Calculated properties

According to PBEsol, Cu at the Rh(111)/α-quartz SiO2(0001) coincidence interface with O-terminated SiO2 (Γ = 1/0.81 atoms/nm², 13:4 interface supercell, twisted by 13.9°, SiO2 lattice strained -1.5% and -1.5%) (remark: not checked against measurements; an idealized interface, with no sites tried inside the SiO2) has a segregation energy from a substitutional site in bulk Rh (negative if bound) (most stable site) of -0.63 eV. According to CCSD(T)//ωB97X-D3(BJ), electron-impact ion-pair formation from gas-phase OCH2CF3 giving rearranged CF3CH2⁺ and O⁻ (parent molecule: 2,2,2-trifluoroethoxyl radical) (remark: not checked against measurements) has a thermochemical threshold energy at 0 K of 11.45 eV. According to RPBE on rescaled rev-vdW-DF2 geometries, the Zn_Al defect 2.1 Å beneath the Al/Co-terminated (110) surface of CoAl (remark: the same calculation in rev-vdW-DF2 missed its lab check on pure metals; run without spin, though it may be magnetic) has a substitution energy (Zn taken from solid Zn, Al returned to solid Al) of 1.28 eV and a segregation energy (from the like site 4.1 Å deep, negative if this site is favored) of 0.08 eV. At the r2SCAN level, an In atom (bonded to 5 O; 2.44 Å from the defect) at interstitial H (charge -1; as a hydroxyl; nearest metals In at 2.4 Å, In at 2.5 Å, In at 2.5 Å, In at 2.6 Å and In at 3.1 Å) in amorphous In-Ga-Zn oxide (In:Ga:Zn = 10:1:1) (remark: not checked against measurements; a learned potential made the glass; it may ionize in a larger cell; metals trap two of the electrons, and in HSE06 such forms are almost never as stable as charge +1; includes a lasting rearrangement of the glass; without the cell's charged background, about 0.2 eV higher per unit of positive charge; with the core hole its sign may differ) shows an initial-state In 1s binding-energy shift (relative to its element's mean in the defect-free film) of 0.30 eV and an initial-state In 1s binding-energy shift (relative to the same atom without the defect) of 0.58 eV. According to rev-vdW-DF2, substitutional As at a site 2.2 Å below the W(110) surface has a height of As above the clean surface's top atoms of -2.17 Å, a displacement of As from the lattice site of 0.00 Å, a distance from As to the nearest W of 2.70 Å, a Bader charge of As of -0.52 e and a largest displacement of a host atom of 0.06 Å. According to r2SCAN + T-matrix and Boltzmann transport, Cl on As's site in cubic BAs (F-43m) (neutral, 2 unpaired electrons, 1e20 defects/cm³) (remark: this method missed its lab check; leaves out scattering by the defect's spin or reorientation) has a lattice thermal conductivity at 200 K of 177 W/(m K), a lattice thermal conductivity at 400 K of 112 W/(m K) and a lattice thermal conductivity at 600 K of 90.2 W/(m K). According to PBEsol, As7Ni12Y2 (P-6) (r2SCAN-relaxed structure) has a product ρλ of resistivity and mean free path (constant mean free path, along a) of 50.8 ×10⁻¹⁶ Ω m², a product ρλ of resistivity and mean free path (constant mean free path, along c) of 14.6 ×10⁻¹⁶ Ω m² and a product ρλ of resistivity and mean free path (constant mean free path, from the conductivity's mean over directions) of 27.8 ×10⁻¹⁶ Ω m². At the rev-vdW-DF2 level, Nb_Mo defect in a free-standing 2H-MoTe2 monolayer (remark: a lower bound, as the guest's own compounds aren't counted; not checked against measurements) shows a formation energy when neutral (Mo-rich, with Nb from bcc Nb) of -0.42 eV and a formation energy when neutral (Te-rich, with Nb from bcc Nb) of -0.95 eV.